[WC] GeMg4Se8Si [#216] (remark: doubtful: it includes the strain energy of another functional's geometry): Mg2SiSe4–Mg2GeSe4 mixing energy (Fd-3m endmembers as reference) = 0.772 meV/atom